Formula	System	Method	Remark	Infrared intensity (per cell, summed over both in-plane directions) [km/mol]
(101) surface of α-cristobalite SiO2 with 4.9 Q³ silanols/nm²	band of the Si-O stretch of OH bonded to Si (mixed with the bend of OH bonded to Si; motion of the slab's own bonds; the lower in wavenumber of 2 such; one mode per cell) at the reacting site before the step Ga-O-H* + HfCl4 → Ga-O-HfCl3* + HCl (earlier: GaMe3 binds at O-H and loses Me as CH4, then H2O replaces the grafted group's Me with OH, releasing CH4 (twice)), 1.6 nm² cell	DFT (PBEsol)	not checked against measurements; another conformer than in r2SCAN+rVV10; rough, from few k-points	250